BaPr2FeTe5 (I4/mcm) was studied in PBE (remark: 4f levels left out), where its calculated gap between filled and empty bands at the mesh's k-points, which can be wider than the band gap (0 if under 0.1 eV) equals 0.00 eV.
rhombohedral Cr3NaK2F12 (R-3m, rhombohedral) was studied in PBE+U, where its calculated gap between filled and empty bands at the mesh's k-points, which can be wider than the band gap (0 if under 0.1 eV) equals 3.16 eV.
Within PBE+U, tetragonal FeLa2BaO5 (P4/mbm, tetragonal) is found to have a calculated gap between filled and empty bands at the mesh's k-points, which can be wider than the band gap (0 if under 0.1 eV) of 2.24 eV.
rhombohedral CdMn4O8 (R-3m, rhombohedral) was studied in PBE+U, where its calculated gap between filled and empty bands at the mesh's k-points, which can be wider than the band gap (0 if under 0.1 eV) equals 0.00 eV.